{"compound": "orthorhombic AlInPAs", "space_group": "Pmm2, No. 25", "system": "strained +3% in shear between [100] and [001]", "method": "PBEsol+D3(BJ)", "me* [m0]": 0.29}
{"compound": "WNbS2Se2", "system": "two-dimensional crystal, in-plane εxx = εyy = +1.6%", "method": "DFT (PBE)", "average DOS within approximately ±0.2 eV of the Fermi level [states/eV per atom]": 0.486, "elastic strain energy [meV per atom]": 6.788, "mean in-plane 2D stress (positive = tensile) [N/m]": 2.152}
{"compound": "Sr2TiRuO6", "space_group": "I4/m", "method": "DFT (PBEsol)", "remark": "doubtful: it includes the strain energy of another functional's geometry", "formation energy from the elements [eV per atom]": -2.61}
{"compound": "tetragonal Sc2InN3", "space_group": "I4/mmm, No. 139", "method": "DFT (PBE)", "crystal density [g/cm^3]": 5.657, "average nearest-neighbor distance ⟨dNN⟩ [Å]": 2.238, "lattice parameter a [Å]": 3.236, "lattice parameter c [Å]": 13.83, "mean distance between the indium site and the 6 closest atoms [Å]": 2.318}